W2Tc2O13 (P-1, triclinic) by r2SCAN+rVV10 -> volumetric mass density 6.05 g/cm³, energy above the convex hull of competing phases 83 meV atom⁻¹, cohesion energy 5.70 eV/atom